{"compound": "beta-Si3N4", "system": "Ag interstitial defect (Ag_{i}), charge +1, atom: N with 3 Si at 1.76 to 1.77 Å and 1 Ag at 2.39 Å, 2.4 Å from the defect", "method": "HSE06 ΔSCF on r²SCAN geometries", "remark": "such values missed their lab check", "core-level N 1s binding-energy shift (relative to the same site in the perfect crystal) [eV]": 0.82, "core-level N 1s binding-energy shift (relative to the mean over N's sites in the perfect crystal) [eV]": 0.92}
{"compound": "OH-terminated α-cristobalite SiO2(101) bearing 4.9 single Si–OH groups per square nanometer", "system": "N atom (in C3H10HfNO2; bonded to 2 C and Hf) of the adsorbed product of the step O-Hf(NEtMe)2(OH)* + H2O → O-Hf(NEtMe)(OH)2* + HNEtMe (earlier: Hf(NEtMe)4 binds at O-H and loses NEtMe as HNEtMe, then H2O replaces the grafted group's NEtMe with OH, releasing HNEtMe), θ = 0.61 nm⁻²", "method": "PBEsol ΔSCF on r²SCAN+rVV10 geometries", "remark": "not checked against measurements; the product may have lower forms", "core-level N 1s binding-energy shift (relative to N bonded to 2 C and Hf in gaseous Hf(NEtMe)4) [eV]": 0.65}
{"compound": "ruthenium (0001) bearing a complete H adlayer in the fcc positions", "system": "N atom (in C8H25N4Ti, which has no bond to the surface; bonded to H, 2 C and Ti) of reacted Ti(NMe2)4 (turned into C8H25N4Ti (with H from the slab, with no bond to the surface)), θ = 0.99 nm⁻²", "method": "RPBE ΔSCF on r²SCAN+rVV10 geometries", "remark": "not checked against measurements; other products may be lower; the hole is probably overscreened in this small cell; a charge-transfer final state, so the main line may lie higher", "core-level N 1s binding-energy shift (relative to N bonded to 2 C and Ti in gaseous Ti(NMe2)4, after adding the adsorbate-free surface's work function) [eV]": 2.87}
{"compound": "wurtzite AlN", "space_group": "P63mc", "system": "Y on Al's site, charge 0, atom: N with 3 Al at 1.85 to 1.86 Å and 1 Y at 2.16 Å, 2.2 Å from the defect", "method": "PBEsol ΔSCF on r²SCAN geometries", "remark": "such values missed their lab check", "core-level N 1s binding-energy shift (relative to the perfect crystal) [eV]": -0.54}
{"compound": "amorphous HfO2 with 6.7 OH groups/nm²", "system": "N atom (in C8H25N4Sn; bonded to 2 C and Sn, and to Hf of the surface) of reacted Sn(NMe2)4 (turned into C8H25N4Sn (with H from the slab, on Hf and O)), θ = 0.84 nm⁻²", "method": "r²SCAN ΔSCF on r²SCAN+rVV10 geometries", "remark": "not checked against measurements; one small patch, and a learned potential made the glass; other products may be lower", "core-level N 1s binding-energy shift (relative to N bonded to 2 C and Sn in gaseous Sn(NMe2)4) [eV]": -0.69, "initial-state part of the N 1s shift (relative to N bonded to 2 C and Sn in gaseous Sn(NMe2)4) [eV]": 0.49, "final-state (screening) part of the N 1s shift (relative to N bonded to 2 C and Sn in gaseous Sn(NMe2)4) [eV]": -1.18}